compound & symmetry & theory & R(450 nm) [%] & R(550 nm) [%] & R(633 nm) [%] & R(650 nm) [%] \\
\hline
monoclinic CuGeSe3 & P21/m & r2SCAN+rVV10 & 26 & 30 & 31 & 31 \\